## Ag<sub>2</sub>Cu<sub>7</sub> [R-3, rhombohedral], point defect Pd<sub>Cu</sub> (next to 6 Ag and 6 Cu), 1 in 28
GGA-PBEsol results
ΔE<sub>sub</sub>: -0.3 eV

## wurtzite InN [P6<sub>3</sub>mc, hexagonal], point defect P<sub>In</sub>, 1 in 24
r²SCAN+D4 results
ΔE<sub>sub</sub>: 0.2 eV

## Pb<sub>3</sub>S<sub>4</sub>Sn [Amm2, orthorhombic], point defect As<sub>S</sub> (next to 3 Pb and 2 Sn), 1 in 12
rev-vdW-DF2 results
ΔE<sub>sub</sub>: 1.9 eV

## CdNaTe<sub>2</sub>Tl [C2/m, monoclinic], point defect Li<sub>Cd</sub>, 1 in 6
HSE results
remark: doubtful: it includes the strain energy of another functional's geometry
ΔE<sub>sub</sub>: 0.0 eV

## Sn<sub>3</sub>Y<sub>5</sub> [P6<sub>3</sub>/mcm, hexagonal], point defect As<sub>Sn</sub>, 1 in 12
GGA-PBEsol results
ΔE<sub>sub</sub>: -0.8 eV

## laitakarite (Bi<sub>4</sub>Se<sub>3</sub>) [R-3m, rhombohedral], point defect Te<sub>Se</sub> (3-fold site), 1 in 12
SCAN+rVV10 results
ΔE<sub>sub</sub>: 0.2 eV

## Al<sub>2</sub>GaN<sub>2</sub>P [P3m1, trigonal], point defect Pb<sub>Al</sub> (site 3 of 4), 1 in 16
PET-OMAD-S (machine-learned potential) results
ΔE<sub>sub</sub>: 3.5 eV

## Au<sub>4</sub>BaIn<sub>6</sub> [P-6m2, hexagonal], point defect Ag<sub>In</sub> (11-fold site), 1 in 18
vdW-DF2 results
remark: doubtful: it includes the strain energy of another functional's geometry
ΔE<sub>sub</sub>: -0.2 eV